{"compound": "barium scandium oxide Ba3Sc4O9", "space_group": "R-3", "system": "+4.5% (11-20) biaxial strain, out-of-plane dimension fixed", "method": "HSE06", "calculated E_gap [eV]": 4.7}